Task: estimate the r²SCAN result for the (100) surface plane of Ta2AlLa2TlO10 (space group No. 15).
Answer: specific surface energy 0.22 J m⁻²